We ran one-shot HSE06 on r2SCAN+rVV10 orbitals and geometries on a polar o-phase (Pca21) HfO2 (010) film with 6 layers of metal ions and vacuum on both sides (polar axis c, with 1 H2O taken up on each face per 26 Å² cell) (remark: not checked against measurements; sensitive to the arrangement of H) and found that its ionization potential change ΔI compared with the bare slab (bulk valence band top to vacuum level, both faces averaged) is -0.89 eV.

We ran one-shot HSE06 on r2SCAN+rVV10 orbitals and geometries on a free-standing (01-11) film of 6 cation layers cut from hexagonal (P-3m1) La2O3 (indexed on a 3.9 × 3.9 × 6.1 Å cell, 2×1 cell, with 3 × (O replaced by NH) on each face per 55 Å² cell) (remark: not checked against measurements; sensitive to the arrangement of H) and found that its ionization potential change ΔI compared with the bare slab (bulk valence band top to vacuum level, both faces averaged) is -0.06 eV.

When a free-standing (01-12) film of 8 cation layers cut from α (corundum, R-3c) Al2O3 (indexed on a 4.8 × 4.8 × 13.0 Å cell, with 2 HF taken up on each face per 24 Å² cell) is calculated with one-shot HSE06 on r2SCAN+rVV10 orbitals and geometries (remark: not checked against measurements; sensitive to the arrangement of H), the ionization potential change ΔI compared with the bare slab (bulk valence band top to vacuum level, both faces averaged) is 2.56 eV.

We ran one-shot HSE06 on r2SCAN+rVV10 orbitals and geometries on a free-standing (001) slab of tetragonal (P42/nmc) Hf0.5Zr0.5O2 with 6 cation layers (indexed on a 3.6 × 3.6 × 5.2 Å cell, Hf and Zr in alternate planes, with 2 HF taken up on each face per 26 Å² cell) (remark: not checked against measurements; it may have no barrier to the lower form; sensitive to the arrangement of H; only metastable) and found that its ionization potential change ΔI compared with the bare slab (bulk valence band top to vacuum level, both faces averaged) is -0.19 eV.

We ran one-shot HSE06 on r2SCAN+rVV10 orbitals and geometries on a free-standing (100) slab of monoclinic (P21/c) ZrO2 with 6 cation layers (with 1 H2O taken up on each face per 28 Å² cell) (remark: not checked against measurements; sensitive to the arrangement of H) and found that its ionization potential change ΔI compared with the bare slab (bulk valence band top to vacuum level, both faces averaged) is -0.86 eV.

We ran one-shot HSE06 on r2SCAN+rVV10 orbitals and geometries on a free-standing (001) film of 6 cation layers cut from anatase (I41/amd) TiO2 (2×2 cell, with 3 NH3 taken up on each face per 57 Å² cell) (remark: not checked against measurements; sensitive to the arrangement of H) and found that its ionization potential change ΔI compared with the bare slab (bulk valence band top to vacuum level, both faces averaged) is -1.92 eV.

When a freestanding 6-cation-layer (001) slab cleaved from bulk C2/m β-Ga2O3 (indexed on a 12.2 × 3.0 × 5.8 Å cell, 2×1 cell, with 4 HF taken up on each face per 37 Å² cell) is calculated with one-shot HSE06 on r2SCAN+rVV10 orbitals and geometries (remark: not checked against measurements; some molecules are loosely bound and turn easily; sensitive to the arrangement of H), the ionization potential change ΔI compared with the bare slab (bulk valence band top to vacuum level, both faces averaged) is -0.20 eV.